DFT results

orthorhombic SrTaNO2 (space group No. 26), (010)-oriented surface, film thickness 5.7 Å by DFT-PBEsol -> calculated direct band gap 3.022 eV [experiment: bulk SrTaNO2 (I4/mcm): band gap = 2.1 eV]
3R-molybdenum diselenide, free-standing 2D crystal, number of layers: 3 by PBE+D3(BJ) (remark: doubtful) -> ionization energy 4.99 eV